Relaxed structures from a DFT study of these cases:
- N on Si's site with added H near the interface of HfO2 on Si(001)
- N on Si's site near the interface of HfO2 on Si(001)

They can include metastable forms and reference structures, such as a clean host or a free molecule. Learned potentials proposed many of the starting structures, and made any amorphous part.

A periodic cell (H5Hf39NO90Si103, charge -1, net moment 1 μB), relaxed in r2SCAN:
238
Lattice="10.8885 0 0 0 10.8885 0 -0.3885 -0.5417 31.6355" pbc="T T T"
O 1.3 9.396 0.175
O 1.139 4.195 0.297
Si 7.593 8.423 0.407
Si 0.129 10.528 0.407
Si 5.325 10.756 0.455
Si 2.361 3.13 0.567
Si 5.787 5.006 0.728
Si 10.821 5.245 0.669
Si 2.368 8.289 0.741
Si 7.411 3.219 0.771
Si 1.192 1.38 1.687
Si 9.284 9.53 1.694
Si 6.491 1.385 1.882
Si 6.623 6.837 1.903
Si 3.886 9.588 1.943
Si 3.94 4.145 1.96
Si 9.248 4.095 1.976
Si 1.108 6.795 1.989
Si 7.977 0.022 3.132
Si 2.515 0.146 3.218
Si 10.696 2.663 3.175
Si 10.582 8.207 3.198
Si 5.178 2.705 3.339
Si 2.553 5.486 3.303
Si 7.935 5.515 3.342
Si 5.231 8.162 3.262
Si 1.101 9.631 4.48
Si 6.621 9.558 4.547
Si 9.312 1.361 4.558
Si 1.17 4.064 4.581
Si 9.301 6.862 4.633
Si 3.834 1.426 4.743
Si 6.524 4.109 4.692
Si 3.862 6.844 4.675
Si 2.464 8.299 5.845
Si 10.657 0.019 5.936
Si 10.673 5.458 5.883
Si 5.256 -0.013 5.96
Si 7.982 2.731 5.953
Si 7.939 8.21 5.964
Si 2.499 2.832 6.122
Si 5.128 5.45 6.125
Si 1.04 6.981 7.13
Si 1.16 1.332 7.315
Si 6.63 1.345 7.315
Si 9.398 4.075 7.295
Si 6.633 6.798 7.318
Si 3.889 9.482 7.294
Si 9.298 9.562 7.317
Si 3.795 4.157 7.718
H 1.979 6.207 7.959
Si 2.556 -0.034 8.642
Si 8.026 5.422 8.636
Si 10.649 8.197 8.646
Si 7.966 -0.008 8.708
Si 5.298 2.663 8.732
Si -0.044 2.796 8.674
Si 5.146 7.993 8.663
N 2.997 4.949 9.154
Si 9.447 1.366 10.019
Si 6.724 4.039 10.018
Si 1.563 4.122 9.965
Si 3.838 6.382 9.96
Si 9.409 6.732 10.018
Si 6.574 9.397 10.021
Si 1.237 9.451 9.987
Si 3.928 1.255 10.051
Si -0.09 -0.045 11.332
Si 0.011 5.395 11.301
Si 2.575 7.966 11.259
Si 7.98 8.041 11.35
Si 5.263 -0.112 11.393
Si 2.611 2.616 11.432
Si 8.086 2.707 11.364
Si 5.355 5.323 11.409
Si 6.62 1.379 12.622
Si 9.38 9.462 12.571
Si 9.498 4.029 12.725
Si 3.91 9.347 12.717
Si 1.233 1.266 12.797
Si 4.004 3.959 12.764
Si 1.285 6.725 12.754
Si 6.675 6.682 12.804
Si 8.021 0.002 13.789
Si -0.172 8.113 13.926
Si 2.585 -0.127 14.136
Si 5.331 2.622 14.145
Si 8.085 5.322 14.147
Si 2.696 5.358 14.083
Si 5.26 8.019 14.125
Si -0.068 2.682 14.156
Si 6.707 9.556 15.13
Si 9.272 1.283 15.275
Si 9.513 6.733 15.385
Si 1.145 9.374 15.405
Si 3.994 1.222 15.542
Si 1.36 4.051 15.512
Si 6.668 3.979 15.575
Si 3.966 6.665 15.627
Si 8.15 8.306 16.395
Si 10.361 10.568 16.522
Si 2.022 7.575 16.621
Si 5.591 -0.06 16.732
Si 0.378 5.834 16.686
Si 7.723 2.245 16.762
Si 2.958 2.908 16.865
Si 5.199 5.152 17.07
O 9.209 9.455 17.18
O 6.668 1.068 17.317
O 7.035 7.612 17.323
O 4.101 3.948 17.549
O 10.621 0.398 17.996
H 8.427 2.778 17.956
H 2.212 8.028 18.02
O 5.047 9.85 17.966
O -0.003 5.395 18.202
O 2.394 2.303 18.288
O 5.772 5.715 18.511
Hf 5.995 7.976 18.99
Hf 9.243 10.213 19.271
Hf 1.009 1.377 19.43
O 7.719 8.979 19.4
O 1.691 10.277 19.537
O 3.927 7.868 19.569
Hf 3.696 9.977 19.689
O 10.594 2.823 19.771
O 8.6 6.145 19.848
O 8.099 0.877 19.869
O 4.342 1.043 19.924
Hf 10.134 4.847 19.939
O 5.979 2.996 20.03
Hf 3.944 3.151 20.164
O 10.117 8.737 20.295
Hf 6.836 4.946 20.415
O 2.485 4.545 20.465
O 8.514 3.764 20.622
O 5.489 9.717 20.633
O 6.525 7.113 20.717
O 10.498 0.366 20.762
Hf 6.262 0.88 20.762
O 4.82 5.052 21.03
O 2.091 1.953 21.054
Hf 3.349 6.607 21.12
Hf 8.383 7.84 21.152
Hf 9.223 2.001 21.352
O 0.35 5.272 21.53
Hf 0.868 9.577 21.465
O 1.527 7.64 21.57
O 2.962 10.061 21.63
O 7.614 9.909 21.891
O 7.328 1.934 22.167
O 4.042 2.882 22.218
Hf 1.672 3.8 22.26
O 4.432 7.652 22.322
O 9.143 6.353 22.418
O -0.217 2.816 22.544
O 6.905 4.951 22.474
O 5.252 0.482 22.642
Hf 3.206 0.872 22.722
Hf 5.695 9.115 22.744
O 10.19 8.739 22.847
O 3.038 5.425 22.923
Hf 0.166 6.763 22.988
Hf 5.025 4.524 23.198
O 7.411 7.963 23.232
O 1.078 -0.249 23.256
O 9.227 0.766 23.401
O 2.046 2.258 23.672
Hf 8.623 9.753 23.706
Hf 7.835 6.013 24.006
Hf 0.215 1.48 24.08
Hf 6.794 1.49 24.075
O 0.864 5.042 24.054
O 1.645 7.729 24.34
O 6.009 3.251 24.371
O 6.669 10.358 24.436
O 3.309 -0.249 24.483
O 5.725 5.99 24.507
O 9.939 6.662 24.837
O 4.965 8.591 24.752
Hf 2.621 5.985 24.939
O 3.669 4.232 25.091
O 8.543 4.427 25.211
Hf 1.664 9.582 25.255
O 0.245 2.864 25.536
O 5.128 1.351 25.589
O 8.861 9.622 25.702
O 0.736 0.407 25.794
O 7.991 1.518 25.765
Hf 10.514 4.81 25.764
O 7.651 7.052 25.834
Hf 4.791 10.284 25.883
Hf 5.674 7.256 26.089
Hf 4.366 2.99 26.42
O 1.411 5.659 26.542
O 3.657 6.835 26.482
Hf 9.414 7.781 26.565
O 0.354 8.713 26.724
Hf 7.791 3.292 26.841
O 3.058 9.498 26.782
O 5.928 4.184 26.896
O 6.229 9.204 27.049
Hf 8.007 -0.13 27.305
Hf 0.473 1.835 27.358
O 2.498 2.699 27.352
O 9.768 3.391 27.356
O 9.891 6 27.511
O 4.497 0.337 27.939
O 9.818 0.502 27.858
O 7.097 1.707 28.022
Hf 2.325 6.68 28.108
O 6.112 6.738 28.113
O 8.903 8.905 28.215
O 1.43 0.233 28.553
O 7.818 4.334 28.74
O 3.666 5.3 28.672
Hf -0.075 9.732 28.699
O 4.724 2.956 28.778
Hf 3.118 9.945 28.8
Hf 5.847 4.893 28.883
Hf 10.078 4.637 29.025
O 1.636 8.474 28.999
O 0.518 2.989 29.094
O 6.933 -0.44 29.192
Hf 2.491 3.639 29.165
O 1.192 5.385 29.184
O 4.37 8.457 29.247
Hf 6.348 8.488 29.178
Hf 5.636 1.172 29.285
O 7.449 7.39 30.517
O 10.2 10.279 30.514
O 4.411 0 30.656
O 2.746 2.489 30.772
O 5.339 4.874 30.796
H 7.232 2.318 30.928
O 9.743 5.149 30.914
H 2.67 7.082 31.233
O 6.045 9.059 31.608

A periodic cell (H5Hf39NO90Si103, charge -1, net moment 1 μB), relaxed in r2SCAN:
238
Lattice="10.8885 0 0 0 10.8885 0 -0.3885 -0.5417 31.6355" pbc="T T T"
O 1.419 9.397 0.157
O 1.288 4.196 0.252
Si 7.713 8.412 0.387
Si 0.229 10.504 0.415
Si 5.429 10.742 0.451
Si 2.477 3.094 0.551
Si 5.924 5.004 0.744
Si 0.059 5.213 0.652
Si 2.477 8.273 0.713
Si 7.534 3.207 0.755
Si 1.3 1.341 1.699
Si 9.4 9.5 1.715
Si 6.612 1.365 1.857
Si 4.056 4.136 1.924
Si 9.4 4.052 1.941
Si 6.822 6.821 1.918
Si 3.999 9.562 1.919
Si 1.219 6.78 1.965
Si 8.089 0.013 3.128
Si 2.622 0.08 3.236
Si 10.798 2.622 3.169
Si 5.385 8.166 3.211
Si 10.718 8.177 3.221
Si 5.299 2.699 3.293
Si 2.665 5.471 3.27
Si 8.201 5.513 3.339
Si 1.274 4.03 4.536
Si 6.74 9.55 4.539
Si 9.421 1.329 4.571
Si 6.745 4.092 4.56
Si 4.024 6.842 4.587
Si 1.227 9.547 4.557
Si 3.941 1.418 4.691
Si 9.559 6.826 4.744
Si 5.354 0.014 5.924
Si 8.081 2.73 5.939
Si 5.387 5.449 5.905
Si 2.643 8.191 5.904
Si 8.074 8.192 5.939
Si 10.771 0.004 5.958
Si 0.069 5.387 6.036
Si 2.598 2.819 6.055
Si 1.198 1.403 7.328
Si 6.623 1.431 7.306
Si 9.463 4.065 7.317
Si 1.814 6.492 7.317
Si 6.705 6.833 7.269
Si 3.977 9.546 7.27
Si 9.331 9.595 7.312
Si 3.951 4.324 7.381
N 3.177 5.743 8.159
H 0.933 7.2 8.377
Si 2.567 -0.008 8.61
Si 8.041 5.436 8.604
Si 5.276 8.127 8.619
Si 7.938 0.02 8.678
Si 5.218 2.778 8.675
Si 10.758 2.731 8.751
Si 10.48 8.344 8.874
Si 3.822 6.576 9.658
Si 9.357 1.343 10.01
Si 3.851 1.357 10.022
Si 1.24 4.129 10.033
Si 6.683 4.076 9.973
Si 6.578 9.487 10.01
Si 1.207 9.551 10.014
Si 9.304 6.738 10.092
Si 5.179 5.349 11.237
Si 2.515 7.977 11.175
Si 8.002 2.721 11.349
Si 5.181 -0.053 11.356
Si 10.727 -0.006 11.365
Si 2.438 2.667 11.391
Si 10.687 5.331 11.405
Si 7.876 8.075 11.38
Si 6.544 1.399 12.614
Si 9.318 9.47 12.583
Si 3.886 3.989 12.682
Si 1.196 6.729 12.677
Si 6.486 6.695 12.739
Si 3.816 9.377 12.67
Si 1.158 1.304 12.817
Si 9.31 4.046 12.805
Si 7.95 0.021 13.805
Si 10.663 8.116 13.932
Si 2.496 -0.119 14.139
Si 5.223 2.669 14.11
Si 2.61 5.386 14.059
Si 5.14 8.052 14.113
Si -0.171 2.71 14.172
Si 7.889 5.344 14.163
Si 6.628 9.556 15.122
Si 9.198 1.3 15.303
Si 9.405 6.732 15.358
Si 1.08 9.378 15.424
Si 3.915 1.244 15.522
Si 1.278 4.069 15.498
Si 6.535 3.994 15.597
Si 3.859 6.69 15.633
Si 8.076 8.316 16.402
Si 10.29 10.575 16.542
Si 5.513 -0.048 16.728
Si 0.271 5.828 16.685
Si 1.917 7.574 16.66
Si 7.631 2.267 16.777
Si 2.875 2.921 16.864
Si 5.093 5.168 17.096
O 9.135 9.462 17.188
O 6.59 1.074 17.323
O 6.961 7.622 17.326
O 3.993 3.967 17.582
O 10.557 0.393 18.017
H 8.317 2.813 17.976
O 4.975 9.861 17.961
H 2.091 7.986 18.072
O -0.087 5.381 18.202
O 2.31 2.283 18.268
O 5.69 5.731 18.525
Hf 5.941 7.981 19.006
Hf 9.192 10.209 19.293
Hf 0.959 1.374 19.444
O 7.676 8.968 19.404
O 1.645 10.276 19.544
O 3.877 7.879 19.576
Hf 3.652 9.988 19.694
O 10.545 2.821 19.785
O 8.055 0.882 19.877
O 4.297 1.053 19.924
O 8.546 6.138 19.851
O 5.94 3.001 20.029
Hf 10.083 4.843 19.957
Hf 3.904 3.159 20.174
O 10.077 8.731 20.305
Hf 6.795 4.947 20.426
O 2.451 4.553 20.471
O 8.471 3.762 20.642
O 5.455 9.726 20.627
O 6.479 7.115 20.729
O 10.455 0.361 20.78
Hf 6.217 0.895 20.764
O 4.785 5.053 21.044
O 2.055 1.962 21.055
Hf 3.316 6.613 21.129
Hf 8.342 7.835 21.161
Hf 9.186 1.998 21.37
O 0.318 5.271 21.537
Hf 0.832 9.575 21.474
O 1.496 7.64 21.574
O 2.925 10.066 21.633
O 7.596 9.893 21.886
O 7.288 1.936 22.176
O 4.013 2.882 22.223
Hf 1.639 3.803 22.27
O 4.395 7.665 22.33
O 9.118 6.352 22.42
O 6.876 4.948 22.483
O 5.222 0.476 22.642
O -0.25 2.818 22.556
Hf 3.177 0.87 22.731
Hf 5.672 9.117 22.747
O 3.014 5.43 22.927
O 10.172 8.738 22.858
Hf 0.142 6.763 22.994
Hf 4.995 4.526 23.209
O 7.387 7.959 23.239
O 1.056 -0.246 23.264
O 9.198 0.766 23.399
O 2.017 2.258 23.673
Hf 8.601 9.75 23.709
Hf 7.815 6.007 24.013
Hf 0.189 1.48 24.089
Hf 6.779 1.491 24.09
O 0.849 5.043 24.057
O 1.632 7.733 24.343
O 5.969 3.247 24.386
O 6.654 10.36 24.431
O 3.298 -0.243 24.491
O 5.71 5.992 24.514
O 9.927 6.661 24.84
O 4.955 8.59 24.759
Hf 2.609 5.995 24.944
O 3.652 4.239 25.09
O 8.538 4.422 25.21
Hf 1.656 9.583 25.262
O 0.244 2.864 25.541
O 5.132 1.345 25.604
O 8.854 9.622 25.701
O 0.726 0.407 25.797
O 7.992 1.524 25.763
Hf 10.508 4.81 25.768
O 7.644 7.048 25.839
Hf 4.787 10.281 25.893
Hf 5.669 7.259 26.102
Hf 4.385 3.005 26.411
O 1.405 5.661 26.543
O 3.657 6.824 26.494
Hf 9.407 7.78 26.569
O 0.347 8.715 26.727
O 3.058 9.492 26.787
Hf 7.799 3.297 26.855
O 5.943 4.201 26.891
O 6.231 9.209 27.049
Hf 8.012 -0.122 27.309
Hf 0.485 1.833 27.363
O 2.512 2.705 27.354
O 9.778 3.389 27.359
O 9.889 6.001 27.512
O 4.497 0.336 27.949
O 9.825 0.503 27.868
O 7.106 1.714 28.021
Hf 2.328 6.665 28.119
O 6.12 6.747 28.124
O 8.9 8.908 28.216
O 1.441 0.225 28.549
O 7.833 4.339 28.743
O 3.676 5.3 28.71
Hf -0.066 9.729 28.697
O 4.746 2.969 28.77
Hf 3.132 9.931 28.806
Hf 5.858 4.901 28.891
Hf 10.086 4.633 29.027
O 1.65 8.461 28.99
O 0.53 2.977 29.1
O 6.951 -0.427 29.184
Hf 2.503 3.624 29.173
O 1.197 5.371 29.178
Hf 6.393 8.495 29.192
Hf 5.639 1.177 29.287
O 4.407 8.476 29.268
O 7.552 7.397 30.487
O 10.25 10.242 30.532
O 4.487 0 30.674
O 2.819 2.418 30.734
O 5.443 4.9 30.818
H 7.345 2.327 30.909
O 9.814 5.124 30.925
H 2.762 7.066 31.195
O 6.142 9.036 31.588

A periodic cell (H5Hf39NO90Si103, charge -1, net moment 1 μB), relaxed in r2SCAN:
238
Lattice="10.8885 0 0 0 10.8885 0 -0.3885 -0.5417 31.6355" pbc="T T T"
O 1.3 9.392 0.165
O 1.15 4.182 0.275
Si 7.596 8.403 0.394
Si 0.133 10.527 0.411
Si 5.318 10.73 0.439
Si 2.374 3.12 0.557
Si 5.8 5.001 0.731
Si 10.835 5.231 0.665
Si 2.368 8.281 0.728
Si 7.417 3.208 0.757
Si 1.206 1.369 1.688
Si 9.282 9.518 1.681
Si 6.494 1.364 1.851
Si 3.946 4.144 1.945
Si 6.65 6.824 1.911
Si 3.887 9.573 1.936
Si 9.26 4.081 1.962
Si 1.114 6.785 1.978
Si 7.977 0.01 3.119
Si 2.518 0.123 3.222
Si 10.702 2.651 3.167
Si 5.242 8.153 3.248
Si 10.584 8.194 3.183
Si 5.191 2.697 3.304
Si 2.564 5.485 3.291
Si 7.964 5.494 3.348
Si 9.318 1.345 4.547
Si 6.629 9.547 4.541
Si 1.097 9.595 4.482
Si 1.179 4.056 4.562
Si 9.34 6.848 4.643
Si 3.847 1.428 4.712
Si 6.524 4.094 4.672
Si 3.877 6.842 4.659
Si 5.268 0.007 5.935
Si 10.661 0.001 5.923
Si 7.983 2.721 5.928
Si 10.724 5.443 5.912
Si 2.47 8.267 5.859
Si 7.96 8.197 5.955
Si 2.505 2.826 6.093
Si 5.123 5.451 6.106
Si 1.125 6.913 7.187
Si 3.859 9.547 7.246
Si 1.149 1.342 7.291
Si 6.63 1.354 7.306
Si 9.394 4.063 7.275
Si 6.667 6.758 7.281
Si 9.312 9.548 7.313
H 3.975 6.899 7.424
Si 3.752 4.2 7.671
Si 4.933 7.815 8.42
Si 2.545 -0.003 8.624
Si 8.039 5.413 8.622
Si 10.685 8.159 8.633
Si 7.943 -0.035 8.703
Si 5.263 2.691 8.694
Si -0.07 2.784 8.651
N 2.867 5.016 9.064
Si 1.512 4.135 9.917
Si 3.768 6.378 9.918
Si 6.496 9.335 9.913
Si 3.929 1.272 10.034
Si 9.422 1.358 9.985
Si 6.701 4.043 9.991
Si 9.396 6.741 10.008
Si 1.233 9.463 9.965
Si 2.569 7.989 11.25
Si 5.28 -0.127 11.343
Si -0.108 -0.043 11.315
Si 8.065 2.704 11.341
Si -0.023 5.396 11.295
Si 7.942 8.068 11.305
Si 2.592 2.638 11.398
Si 5.31 5.33 11.371
Si 9.358 9.457 12.546
Si 6.601 1.373 12.601
Si 3.981 3.97 12.746
Si 9.469 4.027 12.711
Si 1.26 6.746 12.726
Si 3.911 9.367 12.693
Si 1.221 1.279 12.769
Si 6.65 6.693 12.76
Si 8.009 0.003 13.788
Si 10.698 8.128 13.934
Si 2.581 -0.114 14.123
Si 5.313 2.634 14.137
Si -0.084 2.688 14.146
Si 8.057 5.331 14.131
Si 2.677 5.375 14.082
Si 5.248 8.03 14.111
Si 6.702 9.552 15.131
Si 9.268 1.284 15.273
Si 9.491 6.732 15.382
Si 1.145 9.385 15.404
Si 3.983 1.233 15.538
Si 1.343 4.054 15.508
Si 6.651 3.99 15.571
Si 3.953 6.684 15.624
Si 8.141 8.309 16.413
Si 10.356 10.573 16.538
Si 2.009 7.585 16.637
Si 5.581 -0.056 16.735
Si 0.36 5.835 16.696
Si 7.715 2.255 16.762
Si 2.948 2.916 16.87
Si 5.186 5.165 17.08
O 9.204 9.458 17.188
O 6.663 1.073 17.309
O 7.02 7.622 17.333
O 4.085 3.962 17.544
O 10.61 0.405 18.007
H 8.414 2.788 17.958
H 2.181 8.023 18.042
O 5.038 9.861 17.97
O -0.007 5.405 18.215
O 2.382 2.306 18.286
O 5.757 5.724 18.52
Hf 5.988 7.984 19.01
Hf 9.238 10.222 19.289
Hf 1.007 1.388 19.444
O 7.718 8.983 19.406
O 1.688 10.287 19.542
O 3.922 7.879 19.575
Hf 3.694 9.99 19.701
O 10.589 2.832 19.776
O 8.096 0.888 19.878
O 4.343 1.053 19.929
O 8.596 6.149 19.853
O 5.982 3.005 20.04
Hf 10.131 4.854 19.957
Hf 3.947 3.161 20.188
O 10.116 8.744 20.306
Hf 6.837 4.951 20.433
O 2.488 4.555 20.474
O 8.515 3.771 20.642
O 5.492 9.723 20.636
O 6.524 7.118 20.729
O 10.496 0.374 20.771
Hf 6.261 0.887 20.774
O 4.822 5.059 21.044
O 2.092 1.964 21.061
Hf 3.349 6.617 21.133
Hf 8.382 7.848 21.165
Hf 9.222 2.006 21.37
O 0.354 5.282 21.54
Hf 0.868 9.585 21.475
O 1.53 7.649 21.577
O 2.963 10.068 21.636
O 7.623 9.912 21.892
O 7.327 1.939 22.182
O 4.043 2.89 22.231
Hf 1.675 3.812 22.276
O 4.434 7.663 22.33
O 9.148 6.362 22.424
O 6.91 4.954 22.488
O 5.25 0.484 22.647
O -0.215 2.828 22.551
Hf 3.203 0.875 22.739
Hf 5.7 9.124 22.758
O 3.04 5.438 22.932
O 10.198 8.75 22.859
Hf 0.172 6.773 23
Hf 5.025 4.537 23.214
O 7.418 7.97 23.238
O 1.086 -0.229 23.255
O 9.235 0.774 23.403
O 2.048 2.27 23.681
Hf 8.627 9.763 23.716
Hf 7.844 6.018 24.018
Hf 0.218 1.492 24.09
Hf 6.794 1.496 24.094
O 0.87 5.052 24.064
O 1.651 7.741 24.345
O 5.994 3.253 24.386
O 6.678 10.364 24.434
O 3.312 -0.239 24.492
O 5.738 6 24.515
O 9.946 6.67 24.844
O 4.972 8.602 24.759
Hf 2.625 6.001 24.955
O 3.675 4.25 25.098
O 8.552 4.434 25.222
Hf 1.665 9.589 25.271
O 0.256 2.876 25.542
O 5.138 1.35 25.604
O 8.863 9.631 25.71
O 0.738 0.418 25.796
O 7.998 1.526 25.771
Hf 10.526 4.822 25.777
O 7.662 7.064 25.838
Hf 4.786 10.287 25.903
Hf 5.686 7.267 26.099
Hf 4.385 3.004 26.421
O 3.671 6.85 26.488
O 1.423 5.681 26.557
Hf 9.423 7.79 26.576
O 0.357 8.728 26.725
O 3.054 9.511 26.791
Hf 7.809 3.297 26.859
O 5.949 4.19 26.901
O 6.23 9.208 27.058
Hf 8.015 -0.129 27.321
Hf 0.486 1.845 27.365
O 2.516 2.708 27.352
O 9.786 3.403 27.363
O 9.9 6.011 27.519
O 9.824 0.516 27.864
O 4.504 0.334 27.952
O 7.104 1.705 28.031
Hf 2.362 6.701 28.132
O 6.129 6.741 28.114
O 8.914 8.919 28.221
O 1.438 0.244 28.554
O 7.835 4.334 28.747
O 3.69 5.301 28.674
Hf -0.07 9.745 28.711
O 4.742 2.959 28.78
Hf 3.121 9.958 28.827
Hf 5.867 4.898 28.893
Hf 10.105 4.65 29.034
O 1.63 8.49 29.008
O 0.539 3 29.095
O 6.931 -0.445 29.202
Hf 2.512 3.644 29.167
O 1.217 5.397 29.191
O 4.335 8.413 29.207
Hf 6.326 8.485 29.193
Hf 5.646 1.175 29.297
O 7.45 7.375 30.5
O 10.204 10.294 30.52
O 4.389 -0.043 30.632
O 2.763 2.475 30.762
O 5.356 4.886 30.801
H 7.232 2.323 30.906
O 9.754 5.153 30.914
H 2.669 7.081 31.215
O 6.026 9.023 31.572

A periodic cell (H5Hf39NO90Si103, charge -1, net moment 1 μB), relaxed in r2SCAN:
238
Lattice="10.8885 0 0 0 10.8885 0 -0.3885 -0.5417 31.6355" pbc="T T T"
O 1.276 4.211 0.244
O 1.43 9.404 0.185
Si 7.711 8.402 0.398
Si 0.228 10.5 0.436
Si 5.431 10.737 0.458
Si 2.459 3.108 0.551
Si 0.043 5.217 0.663
Si 2.48 8.273 0.743
Si 7.53 3.205 0.785
Si 5.921 5.005 0.767
Si 1.289 1.367 1.697
Si 9.398 9.478 1.73
Si 6.604 1.359 1.875
Si 4.034 4.138 1.933
Si 6.833 6.815 1.949
Si 4.011 9.566 1.939
Si 9.397 4.048 1.977
Si 1.209 6.776 1.981
Si 8.084 -0.006 3.133
Si 2.634 0.129 3.209
Si 10.796 2.621 3.21
Si 5.389 8.159 3.237
Si 5.277 2.701 3.296
Si 2.637 5.458 3.297
Si 10.714 8.16 3.251
Si 8.21 5.507 3.39
Si 1.23 9.613 4.489
Si 9.408 1.299 4.585
Si 1.261 4.031 4.606
Si 6.697 4.094 4.576
Si 4.005 6.836 4.592
Si 6.756 9.533 4.566
Si 3.938 1.432 4.719
Si 9.592 6.795 4.817
Si 2.657 8.294 5.805
Si 5.353 -0.002 5.924
Si 8.01 2.676 5.904
Si 5.35 5.465 5.938
Si 10.759 -0.041 5.965
Si 8.105 8.182 5.969
Si 2.601 2.826 6.103
Si 0.06 5.328 6.181
H 1.732 7.457 6.63
Si 1.188 1.366 7.321
Si 6.652 1.356 7.315
Si 9.345 4.001 7.281
Si 6.711 6.828 7.277
Si 3.965 9.553 7.264
Si 9.493 9.415 7.383
Si 3.931 4.359 7.452
Si 1.332 5.832 8.277
N 3.119 5.69 8.365
Si 8 -0.094 8.643
Si 2.548 -0.034 8.614
Si 5.244 2.753 8.647
Si 8.017 5.41 8.622
Si 5.283 8.143 8.593
Si 10.596 2.6 8.665
Si -0.036 7.9 8.715
Si 3.9 6.621 9.704
Si 9.304 1.251 10.032
Si 3.848 1.362 9.977
Si 6.671 4.049 9.984
Si 0.909 4.112 9.956
Si 1.217 9.442 9.968
Si 6.565 9.495 10.002
Si 9.297 6.754 10.069
Si 2.557 7.976 11.204
Si 10.742 -0.074 11.308
Si 5.168 -0.037 11.335
Si 7.989 2.689 11.345
Si 2.451 2.766 11.259
Si 5.227 5.371 11.26
Si 7.878 8.093 11.35
Si 10.566 5.37 11.471
Si 6.525 1.393 12.612
Si 9.317 9.467 12.572
Si 1.155 1.342 12.702
Si 3.877 4.025 12.651
Si 1.201 6.718 12.672
Si 6.533 6.706 12.738
Si 3.836 9.387 12.674
Si 9.274 3.998 12.839
Si 7.95 0.022 13.787
Si 10.656 8.109 13.91
Si 2.497 -0.067 14.075
Si 5.198 2.675 14.079
Si 2.607 5.388 14.054
Si 5.168 8.058 14.101
Si -0.16 2.686 14.155
Si 7.897 5.346 14.176
Si 6.645 9.557 15.122
Si 9.198 1.292 15.289
Si 9.422 6.73 15.36
Si 1.075 9.408 15.366
Si 3.91 1.253 15.505
Si 1.283 4.064 15.489
Si 6.514 3.996 15.574
Si 3.874 6.697 15.609
Si 8.089 8.315 16.401
Si 10.293 10.576 16.531
Si 1.935 7.607 16.61
Si 5.513 -0.047 16.712
Si 7.623 2.274 16.748
Si 0.295 5.842 16.678
Si 2.876 2.921 16.857
Si 5.09 5.173 17.086
O 9.152 9.455 17.187
O 6.584 1.084 17.302
O 6.973 7.623 17.325
O 3.989 3.975 17.57
H 8.306 2.833 17.944
O 10.569 0.392 18.006
H 2.12 8.045 18.014
O 4.974 9.869 17.95
O -0.056 5.404 18.201
O 2.315 2.28 18.259
O 5.691 5.733 18.515
Hf 5.946 7.984 19.002
Hf 9.201 10.212 19.288
Hf 0.966 1.377 19.441
O 7.682 8.974 19.402
O 1.649 10.278 19.545
O 3.88 7.881 19.572
Hf 3.657 9.991 19.692
O 10.552 2.827 19.775
O 8.06 0.884 19.87
O 4.305 1.055 19.924
Hf 10.097 4.849 19.948
O 8.558 6.143 19.851
O 5.947 3.004 20.031
Hf 3.911 3.162 20.183
O 10.08 8.735 20.309
Hf 6.802 4.948 20.426
O 2.455 4.556 20.474
O 8.481 3.768 20.636
O 5.46 9.725 20.623
O 6.485 7.114 20.72
O 10.459 0.366 20.775
Hf 6.224 0.89 20.765
O 4.79 5.055 21.044
O 2.061 1.966 21.053
Hf 3.321 6.616 21.13
Hf 8.345 7.839 21.16
Hf 9.191 2.003 21.364
O 0.318 5.274 21.537
Hf 0.837 9.579 21.476
O 1.501 7.643 21.578
O 2.932 10.068 21.633
O 7.594 9.901 21.889
O 7.296 1.937 22.174
O 4.019 2.884 22.227
Hf 1.642 3.807 22.272
O 4.403 7.666 22.328
O 9.121 6.361 22.424
O 6.882 4.955 22.481
O 5.225 0.478 22.642
O -0.246 2.819 22.553
Hf 3.179 0.871 22.735
Hf 5.672 9.123 22.753
O 3.018 5.432 22.931
O 10.177 8.745 22.864
Hf 0.145 6.767 22.998
Hf 5.001 4.53 23.212
O 7.388 7.964 23.238
O 1.063 -0.238 23.262
O 9.201 0.768 23.403
O 2.019 2.263 23.674
Hf 8.603 9.752 23.713
Hf 7.818 6.012 24.017
Hf 0.191 1.483 24.09
Hf 6.784 1.495 24.091
O 0.85 5.046 24.059
O 1.635 7.735 24.349
O 5.983 3.252 24.382
O 6.655 10.363 24.436
O 3.301 -0.242 24.494
O 5.713 5.995 24.518
O 9.929 6.664 24.845
O 4.956 8.592 24.764
Hf 2.611 5.993 24.949
O 3.658 4.239 25.096
O 8.538 4.427 25.215
Hf 1.659 9.584 25.27
O 0.244 2.865 25.545
O 5.131 1.352 25.606
O 8.856 9.625 25.705
O 0.726 0.408 25.799
O 7.992 1.526 25.767
Hf 10.508 4.811 25.774
O 7.645 7.054 25.841
Hf 4.79 10.286 25.898
Hf 5.67 7.261 26.109
Hf 4.381 3.006 26.424
O 1.406 5.66 26.548
O 3.657 6.824 26.5
Hf 9.409 7.782 26.574
O 0.349 8.715 26.734
O 3.061 9.496 26.793
Hf 7.795 3.3 26.859
O 5.939 4.202 26.901
O 6.231 9.211 27.055
Hf 8.012 -0.121 27.315
Hf 0.482 1.834 27.369
O 2.51 2.708 27.363
O 9.775 3.392 27.363
O 9.887 6.002 27.517
O 9.825 0.503 27.877
O 4.497 0.341 27.955
O 7.105 1.714 28.027
Hf 2.327 6.667 28.126
O 6.12 6.747 28.131
O 8.9 8.909 28.222
O 1.44 0.226 28.555
O 7.831 4.339 28.749
O 3.674 5.304 28.724
Hf -0.065 9.729 28.709
O 4.746 2.971 28.783
Hf 3.134 9.934 28.814
Hf 5.857 4.902 28.907
Hf 10.08 4.634 29.036
O 1.652 8.463 28.999
O 0.524 2.979 29.104
O 6.952 -0.427 29.19
Hf 2.496 3.629 29.182
O 1.19 5.376 29.183
Hf 6.395 8.493 29.203
Hf 5.641 1.179 29.295
O 4.409 8.478 29.271
O 7.545 7.386 30.497
O 10.253 10.227 30.547
O 4.489 -0.003 30.68
O 2.811 2.423 30.74
O 5.452 4.9 30.838
H 7.343 2.329 30.937
O 9.795 5.12 30.935
H 2.765 7.069 31.223
O 6.145 9.033 31.593
